Simulation summary

Q: What does r²SCAN give for Ba2CdH6 (P-3m1)?
A: The density is 4.981 g cm⁻³, the mean nearest-neighbor separation is 2.193 Å, the a-axis lattice constant is 5.757 Å, the lattice parameter c is 4.567 Å and the ⟨d$_{NN}$⟩ (Cd site, 6-fold coordination) is 2.029 Å.

Task: estimate the r²SCAN result for MoFe3Si2 (P4/mmm) (-0.8% uniaxial strain along [001]).
Answer: mean strain normal to the load axis 0.237 %